Calculated properties

- Cr2Si2Te5S, sheet: PBE (remark: doubtful: the cell and its end members may not have kept one structure) E_mix (reference: CrSiTe3 and CrSiS3 sheets of the same type) 14.40 meV/atom